Simulation summary

When T′-phase lanthanum cuprate (biaxially strained by +1.6% in the (100) plane) is calculated with optB88-vdW+U, the D(E) averaged from about 0.2 eV below to about 0.2 eV above EF is 0.199 states/eV per atom.

When Au6CuAl2 [C2/m] (+1.2% biaxial strain in the (001) plane) is calculated with r2SCAN meta-GGA, the D(E) averaged from about 0.2 eV below to about 0.2 eV above EF is 0.270 states/eV per atom, the strain energy per atom is 1.247 meV/atom and the average in-plane normal stress (+ tensile, − compressive) is 0.988 GPa.

We ran r2SCAN meta-GGA on Sn2Ta [#180] and found that its D(E) averaged from about 0.2 eV below to about 0.2 eV above EF is 0.478 states/eV per atom.

We ran HSEsol on AuCu2GaMg4 [#166] and found that its D(E) averaged from about 0.2 eV below to about 0.2 eV above EF is 0.238 states/eV per atom.

We ran rev-vdW-DF2 on Ge3SSe2 [#38] (under biaxial strain of +1.6% in the (001) plane, other dimensions fixed) and found that its D(E) averaged from about 0.2 eV below to about 0.2 eV above EF is 0.064 states/eV per atom, its strain energy per atom is 2.253 meV/atom and its average in-plane normal stress (+ tensile, − compressive) is 1.097 GPa.

We ran DFT (PBEsol) on Al4GaSiY2 [#38] (biaxially strained by -1.5% in the (001) plane) and found that its D(E) averaged from about 0.2 eV below to about 0.2 eV above EF is 0.202 states/eV per atom and its average in-plane normal stress (+ tensile, − compressive) is -1.290 GPa.

We ran DFT (PBEsol) on YCr2Si2 [I4/mmm] (+2% biaxial strain in the (001) plane) and found that its D(E) averaged from about 0.2 eV below to about 0.2 eV above EF is 0.480 states/eV per atom, its max. atomic spin moment ms is 2.006 μB, its strain energy per atom is 8.460 meV/atom and its average in-plane normal stress (+ tensile, − compressive) is 4.223 GPa.

When NiOBr [Pmmn] (on the lattice of TiOBr) is calculated with BEEF-vdW, the D(E) averaged from about 0.2 eV below to about 0.2 eV above EF is 0.646 states/eV per atom, the electron spin polarization in an energy window around EF is 48.60 % and the max. atomic spin moment ms is 0.724 μB.

We ran DFT (PBEsol) on Au2MnSn [#225] and found that its D(E) averaged from about 0.2 eV below to about 0.2 eV above EF is 0.314 states/eV per atom, its average vF is 7.837 10⁵ m/s, its electron spin polarization in an energy window around EF is -36.80 %, its elastic tensor component C11 is 107.2 GPa, its elastic tensor component C12 is 116.7 GPa and its elastic tensor component C44 is 33.38 GPa.

We ran DFT-LDA on HfZr2N [Cmc21] (-4.5% biaxial strain in the (010) plane, other dimensions held) and found that its D(E) averaged from about 0.2 eV below to about 0.2 eV above EF is 0.636 states/eV per atom.

We ran HSE06 hybrid DFT on Nb3Si2 [#127] (biaxially strained by +1.6% in the (100) plane) and found that its D(E) averaged from about 0.2 eV below to about 0.2 eV above EF is 0.447 states/eV per atom.

We ran HSE06 hybrid DFT on IrSn2 [#225] (under biaxial strain of +1.5% in the (110) plane, other dimensions fixed) and found that its D(E) averaged from about 0.2 eV below to about 0.2 eV above EF is 0.364 states/eV per atom and its average vF is 8.694 10⁵ m/s.

When Au2Ca2Cu3 [#12] is calculated with r2SCAN meta-GGA, the D(E) averaged from about 0.2 eV below to about 0.2 eV above EF is 0.286 states/eV per atom.

We ran HSE06 hybrid DFT on AlCuPtSc [#216] and found that its D(E) averaged from about 0.2 eV below to about 0.2 eV above EF is 0.378 states/eV per atom and its average vF is 6.892 10⁵ m/s.

We ran DFT-LDA on CGe2MoWY2 [#8] (remark: doubtful: the average over energy may be far from the value at the Fermi level itself, and can even change the other way) and found that its D(E) averaged from about 0.2 eV below to about 0.2 eV above EF is 0.285 states/eV per atom.

We ran r2SCAN meta-GGA on CoGa5Zr [#123] and found that its D(E) averaged from about 0.2 eV below to about 0.2 eV above EF is 0.344 states/eV per atom.

When As4Cd2InV [#82] (under biaxial strain of +1.5% in the (001) plane, other dimensions fixed) is calculated with TM, the D(E) averaged from about 0.2 eV below to about 0.2 eV above EF is 0.129 states/eV per atom.

When Hf2Ti2IrCu [P4/mmm] is calculated with r2SCAN-L, the D(E) averaged from about 0.2 eV below to about 0.2 eV above EF is 0.466 states/eV per atom.

We ran HSE12s on Al4Hf2Y [#139] (biaxially strained by +1.6% in the (001) plane) and found that its D(E) averaged from about 0.2 eV below to about 0.2 eV above EF is 0.580 states/eV per atom.

We ran DFT (PBEsol) on Au2Yb [#227] (remark: doubtful: two programs disagree under PBEsol) and found that its D(E) averaged from about 0.2 eV below to about 0.2 eV above EF is 0.517 states/eV per atom.

When AgZn5 [Cmmm] (-1.2% biaxial strain in the (001) plane) is calculated with N12, the D(E) averaged from about 0.2 eV below to about 0.2 eV above EF is 0.301 states/eV per atom.

We ran DFT (PBEsol) on ordered IrAl0.5Ga0.5 [#225] (remark: doubtful: the average over energy may be far from the value at the Fermi level itself, and can even change the other way) and found that its D(E) averaged from about 0.2 eV below to about 0.2 eV above EF is 0.428 states/eV per atom and its average vF is 3.642 10⁵ m/s.

When Hf4N [#64] is calculated with DFT (PBEsol), the D(E) averaged from about 0.2 eV below to about 0.2 eV above EF is 0.614 states/eV per atom.

When vanadium digermanide [#139] is calculated with r2SCAN meta-GGA, the D(E) averaged from about 0.2 eV below to about 0.2 eV above EF is 0.409 states/eV per atom and the average vF is 5.165 10⁵ m/s.